Simulation summary

fluorinated monoclinic HfO2(-111), with 18.3 F per nm², ligand transfer F* + PCl3 → Cl* + PFCl2, which hands Cl to a top Hf atom (originally bonded to 5 F and 3 O), 1.31 nm² cell / HSE06-D3(BJ)//r2SCAN+rVV10 (remark: not checked against measurements; other bonds change too; the product has a lower form; the starting site has a lower form; the surface is metastable, as it has a lower form) / energy of the separated products relative to the separated reactants 0.87 eV / product desorption energy 0.80 eV
the reaction HCOOH* → CHOH* + O* on Mo(321) precovered with 2.7 CH2CHCH2 per nm², 1.11 nm² cell / optB88-vdW//rev-vdW-DF2 (remark: not checked against measurements) / reaction energy for separately adsorbed reactants and products -1.03 eV
reaction Zr(CH3O)(MeCp)2(CH3)* → Zr(CH3O)(MeCp)2(CH2)* + H* on Si-terminated ZrSi2(021) (axes c < a < b) / rev-vdW-DF2 (remark: this method puts whole depositions too far uphill) / reaction energy for separately adsorbed reactants and products -0.82 eV
amorphous InGaZnO4, reaction Zn-O + H2S → Zn-SH + H-O of one molecule with one Zn-O bond, at one 2.06 Å bond picked as typical, with the attacked Zn bonded to 5 O, and the leaving O to 1 Ga, 1 Zn and 2 In at angles of 95°, 104° and 125° to the bond / PBE0-D3(BJ) on r2SCAN+rVV10 geometries (remark: the same calculation in r2SCAN+rVV10 missed its lab check on reaction energies; a learned potential made the glass; other bonds change too; the search is unsure in glasses with a metal; the molecule falls apart with no barrier; includes a lasting rearrangement of the glass) / E(product) − E(empty glass) − E(free molecule) 1.66 eV
4H-SiC(0001), with one H on each top Si atom, etch step (*C)Si(OH)3 + H2O(g) → *CH + Si(OH)4(g) (H2O breaking the last Si-C back bond; once the site has reacted with 2 H2O), 0.98 nm² cell / HSE06-D3(BJ)//r2SCAN+rVV10 with a ωB97M-V cluster correction (remark: not checked against measurements; may include the relief of strain in an etched pit; on the hexagonally stacked one of this polytype's two terraces) / E_rxn (non-interacting products minus non-interacting reactants) -2.74 eV / energy of reaction from infinitely separated reactants to surface-bound products prior to desorption -3.32 eV / desorption energy of the gas-phase product 0.58 eV
the reaction Al(CH3CH(CH2)CH3)3* + Ni(tmeda)Cl2* → Al(CH3CH(CH2)CH3)3Cl* + Ni(tmeda)Cl* on Al-terminated Ni2Al3(10-11), tmeda: tetramethylethylenediamine / r2SCAN+rVV10//rev-vdW-DF2 (remark: this method puts whole depositions too far uphill) / reaction energy for separately adsorbed reactants and products -0.40 eV
borophosphosilicate glass with three B and two P to 14 Si (modelled as Si28B6P4O75), reaction B-O + CH3OH → B-OCH3 + H-O of one molecule with one B-O bond, at one 1.38 Å bond picked for a low transition state, with the attacked B bonded to 3 O, and the leaving O to 1 B and 1 Si at an angle of 127° to the bond / PBE0-D3(BJ) on r2SCAN+rVV10 geometries (remark: the same calculation in r2SCAN+rVV10 missed its lab check on reaction energies; the glass is a bond-switching model) / E(product) − E(empty glass) − E(free molecule) -0.57 eV
reaction Al(CH3)2ClF* + RuF4* → Ru(CH3)F4* + Al(CH3)ClF* on the Al/Ru-terminated RuAl(110) surface / rev-vdW-DF2 (remark: this method puts whole depositions too far uphill; an adsorbate has partly split) / reaction energy for separately adsorbed reactants and products -0.13 eV
splitting of Al(C2H5)Cl2* into AlCl2* and C2H5* on the NiAl(100) surface with aluminum as the outermost layer / RPBE//rev-vdW-DF2 (remark: this method puts whole depositions too far uphill) / reaction energy for separately adsorbed reactants and products 0.03 eV
decomposition of CH2N* to HCN* + H* on Ru/Si-terminated RuSi(110) in the CsCl structure type, preloaded with 14.4 Si/nm², surface cell area 0.97 nm² / r2SCAN+rVV10//rev-vdW-DF2 (remark: not checked against measurements; the surface itself rearranges) / reaction energy for separately adsorbed reactants and products 0.97 eV
N2O(a) → N2(a) + O(a) on the Ru(0001) surface with a preadsorbed chlorine density of 5.9 atoms/nm², surface cell area 1.02 nm² / rev-vdW-DF2 (remark: not checked against measurements) / reaction energy for separately adsorbed reactants and products -2.91 eV
Al(CH3)2Cl2* + Cu* → Al(CH3)Cl2* + Cu(CH3)* step on Al/Cu-terminated η2-phase CuAl(001) in the b < c < a axis setting / rev-vdW-DF2 (remark: this method puts whole depositions too far uphill) / reaction energy for separately adsorbed reactants and products -0.63 eV
reaction Ni(EtCp)2* + H* → Ni(EtCp)* + EtCpH* on Ni/Si-terminated NiSi(010) (axes b < a < c), EtCpH: 1-ethylcyclopentadiene / r2SCAN+rVV10//rev-vdW-DF2 (remark: this method puts whole depositions too far uphill) / reaction energy for separately adsorbed reactants and products -2.85 eV
the reaction CHCHCHCHCCHCH* → CHCHCCHCHCHC* + H* on Rh(100) / r2SCAN+rVV10//rev-vdW-DF2 (remark: not checked against measurements) / reaction energy for separately adsorbed reactants and products -0.25 eV
non-crystalline As2Se3, reaction As-As + HCl → As-Cl + H-As of one molecule with one As-As bond, mean of representative bonds, n = 3 / r2SCAN on r2SCAN+rVV10 geometries (remark: the same calculation in r2SCAN+rVV10 missed its lab check on reaction energies; a learned potential made the glass; many such bonds gave no path; at some sites the attacked bond doesn't fully break) / E(product) − E(empty glass) − E(free molecule) 0.56 eV
reaction HfCp2Cl2* → Hf(cyclo[CCHCHCHCH])CpCl2* + H* on Hf/N-terminated HfN(100) / RPBE//rev-vdW-DF2 (remark: this method puts whole depositions too far uphill) / reaction energy for separately adsorbed reactants and products -0.55 eV
Si(111), with one H on each top Si atom, etch step (*Si)2Si(OH)2 + OH(g) → (*Si)Si(OH)3 + *Si• (OH• breaking the Si-Si back bond; once the site has reacted with 1 H2O), 1.15 nm² cell / rev-vdW-DF2//r2SCAN+rVV10 (remark: not checked against measurements; its electronic state is in doubt; the path was followed in a higher electronic state) / energy of reaction, separated reactants to product -2.92 eV
amorphous La2Si2O7, reaction Si-O + NH3 → Si-NH2 + H-O of one molecule with one Si-O bond, at one 1.63 Å bond picked for a low transition state, with the attacked Si bonded to 4 O, and the leaving O to 1 Si and 2 La at angles of 100° and 130° to the bond / rev-vdW-DF2 on r2SCAN+rVV10 geometries (remark: the same calculation in r2SCAN+rVV10 missed its lab check on reaction energies; a learned potential made the glass; other bonds change too; the search is unsure in glasses with a metal; includes a lasting rearrangement of the glass) / E(product) − E(empty glass) − E(free molecule) -0.17 eV
amorphous SiO2 surface bearing 4.1 OH groups per nm², reaction O-H* + O-Ni(acac)* → (O)2Ni* + Hacac (later ligand exchange; following O-H* + Ni(acac)2 → O-Ni(acac)* + Hacac; the grafted Ni is bonded to one O, one OH and one Si of the surface), 1.45 nm² surface cell / rev-vdW-DF2//r2SCAN+rVV10 (remark: not checked against measurements; a second program differs on some of this step's energies; a structure isn't fully relaxed; its electronic state is in doubt; one patch of a glass that a learned potential made) / ΔE_rxn (separated products) 3.00 eV / desorption energy of the gaseous product 2.29 eV
amorphous Ta2O5 surface bearing 4.7 OH groups per nm², reaction O-Ti(NMe2)3* + H2O → O-Ti(NMe2)2(OH)* + HNMe2 (co-reactant's ligand exchange; following O-H* + Ti(NMe2)4 → O-Ti(NMe2)3* + HNMe2; the grafted Ti is bonded to two O and one OH of the surface), 1.27 nm² surface cell / HSE06-D3(BJ)//r2SCAN+rVV10 (remark: not checked against measurements; one patch of a glass that a learned potential made; other bonds change too) / reaction energy with both reactants and products at infinite separation -0.42 eV / E_rxn with the gaseous product still adsorbed, relative to the separated reactants -1.05 eV / desorption energy of the gaseous product 0.63 eV
otherwise clean GaAs(111)A-2×2, reaction C2H5* + H* → C2H6(g) (recombinative desorption) at two bonded surface atoms (Ga-C2H5 and As-H), 1.66 nm² cell / rev-vdW-DF2//r2SCAN+rVV10 (remark: not checked against measurements) / ΔE_rxn (separated products) -0.59 eV / reaction energy, final state = products on the surface before desorption -0.78 eV / desorption energy of the gaseous product 0.19 eV
SiH2SiH2* dissociation to 2 SiH2* on the Si termination of Mo3Si(110), precovered with 17.7 F per nm², surface cell area 1.35 nm² / RPBE//rev-vdW-DF2 (remark: not checked against measurements; the surface itself rearranges; only a state on top of the layer, and a chemisorbed one may have been missed; the layer rearranges into a higher form than its reference, and a lower one may exist; an adsorbed state may be short-lived) / reaction energy for separately adsorbed reactants and products 1.70 eV
Si0.5Ge0.5(100)-(2×1), with one F on each dimer atom, etch step (*Si)2SiF2 + F(g) → (*Si)SiF3 + *Si• (F• breaking the Si-Si back bond; once the site has reacted with 1 F2), at a site where one Si atom starts bonded to F at 1.59, F at 1.59, Si at 2.34, Si at 2.35 Å, 1.22 nm² cell / RPBE//r2SCAN+rVV10 (remark: not checked against measurements; its electronic state is in doubt; one random arrangement of the alloy) / energy of reaction, separated reactants to product -3.71 eV
reaction Me-amd* → CH3CNCH3* + CH3N* on Co/Si-terminated CoSi2(110), Me-amd: N,N'-dimethylacetamidinate / rev-vdW-DF2 (remark: not checked against measurements) / reaction energy for separately adsorbed reactants and products -0.64 eV
reaction Cu(dmap)* → Cu(CH3N(CH2)CH2CH(CH3)O)* + H* on Al/Cu-terminated θ-CuAl2(101), dmap: 1-dimethylamino-2-propoxide / optB88-vdW//rev-vdW-DF2 (remark: this method puts whole depositions too far uphill; the surface itself rearranges) / reaction energy for separately adsorbed reactants and products 0.24 eV
the reaction (CH3)3CNH2* → CH3C(CH2)(CH3)NH2* + H* on Pt(111) / optB88-vdW//rev-vdW-DF2 (remark: not checked against measurements) / reaction energy for separately adsorbed reactants and products 0.04 eV
elementary reaction SiH3CH3* → SiH2CH3* + H* on Si-terminated WSi2(112) (tetragonal phase) at a preadsorbed Si coverage of 14.5 nm⁻², surface cell area 1.24 nm² / r2SCAN+rVV10//rev-vdW-DF2 (remark: not checked against measurements; the surface itself rearranges; the layer rearranges into a lower form than its reference; an adsorbed state may be short-lived; the search may have missed a lower arrangement of the layer) / reaction energy for separately adsorbed reactants and products -1.28 eV
reaction Al(N(CH3)3)* → Al* + N(CH3)3* on Al-terminated D023-ZrAl3(110) / rev-vdW-DF2 (remark: this method puts whole depositions too far uphill) / reaction energy for separately adsorbed reactants and products -0.34 eV
COOH(ads) → CO(ads) + OH(ads) on HfSi(210) (Si termination, cell axes b < c < a) / optB88-vdW//rev-vdW-DF2 (remark: not checked against measurements) / reaction energy for separately adsorbed reactants and products -1.12 eV
otherwise clean InP(111)A-2×2, reaction C2H5* + H* → C2H6(g) (recombinative desorption) at two bonded surface atoms (In-C2H5 and P-H), 1.80 nm² surface cell / ωB97M-V//r2SCAN+rVV10 (remark: not checked against measurements) / ΔE_rxn (separated products) -0.24 eV / reaction energy, final state = products on the surface before desorption -0.52 eV / desorption energy of the gaseous product 0.28 eV
reaction SiH2I2* → SiH2I* + I* on Si-terminated tetragonal MoSi2(112) precovered with 4.0 N(CH3)2 per nm², surface cell area 1.24 nm² / RPBE//rev-vdW-DF2 (remark: not checked against measurements) / reaction energy for separately adsorbed reactants and products 0.36 eV
reaction Ir(EtCp)(cod)* → Ir(cyclo[C(CH2CH2)CHCHCHCH])(cod)* + H* on Ir(100), cod: 1,5-cyclooctadiene / r2SCAN+rVV10//rev-vdW-DF2 (remark: this method puts whole depositions too far uphill; an adsorbate's ring lies on the surface, and has nearly left its metal) / reaction energy for separately adsorbed reactants and products -3.81 eV